Calculated properties

[PBEsol ΔSCF on r2SCAN+rVV10 geometries] a-HfO2 (6.7 OH/nm²), W atom (bonded to 6 Cl, and to O of the surface) of intact adsorbed WCl6, surface coverage 0.84 nm⁻² (remark: its lab check passed, but had no case like this; one small patch, and a learned potential made the glass; its calibration, in a metal, may not carry over; at best metastable, as a reacted form is lower; a bond of the surface opens; less sure, as electrons probably drifted into a level that the hole pulls down; less sure for a transition metal in a compound): binding energy Eb of the tungsten 4f7/2 level with respect to the vacuum level of the surface without adsorbates (calibrated to one measured line) = 39.53 eV
[r2SCAN ΔSCF on r2SCAN+rVV10 geometries] half-monolayer (2×1) phase of O in triply coordinated sites on W(110), surface W atom (bonded to O and 10 W, and to Cl and Mo of the adsorbate; 1.0 Å below the adsorbate-free surface's top heavy atom) beside reacted MoO2Cl2 (split into ClMoO2 (on W) and Cl (on W)), surface coverage 0.88 nm⁻² (remark: its lab check passed, but had no case like this; other products may be lower): W 4f7/2 BE (vs. EF, one-point calibration to experiment) = 31.63 eV, W 4f7/2 core-level shift with respect to the substrate line = 0.24 eV, initial-state contribution to the substrate-referenced tungsten 4f7/2 binding-energy shift = 0.35 eV, core-hole screening contribution to the W 4f7/2 BE shift relative to the substrate signal = -0.11 eV